Sr2Ca2SbBiO (space group I4mm, tetragonal) by HISS+SOC => mean electron mass 0.22 m_e
Na4MgSi2Se6 (space group C2, monoclinic) by DFT-HSE06 => volume 23.7 Å³/atom
MnAsSe4 (space group C2/m, monoclinic), two-dimensional crystal, 1 monolayer by DFT-HSE06 (remark: doubtful) => work function 5.70 eV
Sn3Ge5Si4 (space group Pm), B substituting for Si (next to 3 Ge and 1 Si), 6.25% B by DFT-r2SCAN => density of states within about 0.4 eV of the Fermi level 0.091 states/eV per atom
Ru5Ir6Co (space group Immm), (001) surface, 17.0 Å film by DFT-r2SCAN => mean distance to the nearest neighbour 2.621 Å, distance between the film's outermost nuclei 15.14 Å, shortest distance between two atoms 2.559 Å
CoCu8(101) slab (space group I4/mmm, tetragonal), d_slab = 9.7 Å by DFT-r2SCAN => surface energy 1.90 J/m2
NiTaO4 (space group I41md, tetragonal) by mBEEF => largest spin moment on one atom 0.978 μB
ordered BeSe0.5Te0.5(110) slab (space group I-42d, tetragonal), d_slab = 9.5 Å by HSE03 => ionization energy 6.03 eV
Cu14ZnGe (space group Amm2), neutral Cu vacancy (site 3 of 7), 48-atom cell, from the pure elements by DFT-r2SCAN => defect formation energy 1.05 eV
ordered Hf0.6Zr0.4N (space group I4/mmm, tetragonal), C_N (next to 1 Hf and 5 Zr), substitution level 1/25 by r²SCAN+D3(BJ) => density of states within about 0.4 eV of the Fermi level 0.312 states/eV per atom
ordered Mg0.25Cd0.25Zn0.5Te (space group P3m1, trigonal), Se_Te (next to 4 Zn), substitution level 1/16 by DFT-HSE06 => substitution energy -0.22 eV
ordered Cd0.2Zn0.8S0.4Te0.6(010) slab (space group Cm, monoclinic), d_slab = 4.2 Å by WC => calculated band gap 2.80 eV
LaSc2Ni (space group P4/mmm, tetragonal) by mBEEF => density of states within about 0.2 eV of the Fermi level 1.133 states/eV per atom, mean Fermi velocity 3.242 10⁵ m/s
ScPdIn2(001) slab (space group Cmcm, orthorhombic), d_slab = 7.3 Å by r²SCAN+D3(BJ)-ATM => density of states within about 0.2 eV of the Fermi level 0.603 states/eV per atom
YPd2Ge2 (space group I4/mmm, tetragonal) by optB88-vdW (remark: doubtful: it includes the strain energy of another functional's geometry) => energy of formation -0.74 eV/atom
SrAl2Te4 (space group Cccm, orthorhombic), V_Te× (site 2 of 2), relative to the pure elements, supercell of 28 atoms by r²SCAN+D3(BJ) => defect formation energy 3.01 eV
V7Co6(10-11) slab (space group R-3m, rhombohedral), d_slab = 4.0 Å by r²SCAN+rVV10 => surface energy 3.53 J/m2
europium dicarbide(100) slab (space group I4/mmm, tetragonal), d_slab = 3.8 Å by DFT-HSE06 (remark: doubtful) => electron affinity 3.56 eV
ordered Mg0.5Cd0.5S0.75Te0.25(11-20) slab (space group R3m, rhombohedral), d_slab = 6.3 Å by DFT-PBEsol => surface energy 0.44 J/m2
Zr3Nb4N7 (space group Cm, monoclinic) by DFT-HSE06 => density of states within about 0.4 eV of the Fermi level 0.221 states/eV per atom
Tl2ReCl6(111) slab (space group Fm-3m, cubic), d_slab = 22.5 Å by BLYP (remark: not the ground state) => ionization energy 5.19 eV
Ti4CoNiAl5 (space group Pm, monoclinic) by DFT-PBEsol => volume 15.1 Å³/atom
wurtzite boron monophosphide(10-10) slab (space group P63mc, hexagonal), d_slab = 13.8 Å by HSE06@PBE => ionization energy 5.34 eV
ordered AlTa0.5Nb0.5O4 (space group C2, monoclinic), V_Al× (site 1 of 2), relative to the pure elements, supercell of 24 atoms by AM05 (remark: doubtful: it includes the strain energy of another functional's geometry) => defect formation energy 11.80 eV
BaRh3Ge2 (space group P6/mmm), Sr substituting for Ba, 1 in 6 by optB86b-vdW => density of states within about 0.4 eV of the Fermi level 0.365 states/eV per atom
ordered GaAs0.625Sb0.375 (space group Pmm2, orthorhombic) by DFT-HSE06 => calculated widest gap near the Fermi level 0.671 eV, calculated gap between filled and empty levels 0.671 eV
21R-carborundum, Na_Si (site 6 of 7), Na doping level: 14.3% by DFT-r2SCAN (remark: doubtful: the moment doesn't fit the electron count, so bands are partly filled on this k-mesh) => net spin moment of the cell 0.876 μB, largest spin moment on one atom 0.330 μB
KSrBr3(100) slab (space group Cmcm, orthorhombic), d_slab = 8.8 Å by HISS+SOC => calculated smallest direct gap 5.085 eV
TiMoCu (space group P4/nmm, tetragonal) by r²SCAN+D3(BJ) => density of states within about 0.2 eV of the Fermi level 0.477 states/eV per atom
YPd7Si2(100) slab (space group I4/mmm, tetragonal), d_slab = 4.0 Å by DFT-HSE06 => density of states within about 0.2 eV of the Fermi level 0.341 states/eV per atom
ordered Ge0.75Si0.25(110) slab (space group I-42d, tetragonal), H-capped slab of thickness 4.0 Å by DFT-r2SCAN => surface energy relative to the bulk and H2 molecules 0.271 J/m²
Ru2IrCo4 (space group R3m), (11-20) surface, 6.5 Å film by vdW-DF-C09 => net moment 0.85 μB/atom